HSE06-D3(BJ) on r²SCAN+rVV10 geometries gives a bilayer of BiTeCl (Te-Bi-Cl from the bottom) on BiTeCl (Cl-Bi-Te from the bottom) in AcB BaC stacking (sites lettered from the bottom, anions in capitals) (remark: not checked against measurements; sensitive to the layer spacing, which this method didn't relax) an energy relative to AcB CbA stacking of 154.41 meV per unit cell.